Simulation summary

| Crystal | Theory | d_min (film–substrate) [angstrom] | Interface dipole potential [eV] |
|---|---|---|---|
| cubic TaN(100)/orthorhombic perovskite GdGaO3(001) | r²SCAN+rVV10 | 2.06 | -0.218 |
| tetragonal CrO2(100)/tetragonal GeO2(100) | r²SCAN+rVV10 | 1.89 | -1.60 |
| cubic Nb3Pt(100)/cubic spinel ZnAl2S4(100) | r²SCAN+rVV10 | 2.48 | -0.629 |
| body-centered cubic W(100)/cubic ZnTe(100), fit 2 | r²SCAN+rVV10 | 2.63 | 0.967 |
| body-centered cubic Mo(110)/hexagonal BeO(11-20) | r²SCAN+rVV10 | 2.25 | 0.963 |
| face-centered cubic Pt(111)/monoclinic NiWO4(120) | r²SCAN+rVV10 | 2.16 | 0.261 |
| hexagonal ScB2(0001)/monoclinic ZrO2(110) | r²SCAN+rVV10 | 2.07 | 1.65 |
| P63/mmc Ti(10-11) on I-42d AgInS2(103) | r²SCAN+rVV10 | 2.33 | -1.35 |